GGA-PBEsol gives tetragonal Sr4MgCr3O10 [#119] an energy of formation of -2.38 eV/atom. HSE06@PBE gives γ-tungsten trioxide a computed smallest direct gap of 3.352 eV. Experiment gives it a smallest direct gap of 3.5 eV (direct optical gap, photoelectrochemical). r²SCAN gives orthorhombic BaSrHf2O6 [#44] (at 20 GPa) (remark: doubtful: two programs disagree under PBEsol) a shortest distance from Ba to its first shell of neighbours of 2.556 Å. GGA-PBEsol predicts that monoclinic PtPdFe2 [#12] has a mean distance from the Fe site to its 12 nearest neighbours of 2.666 Å.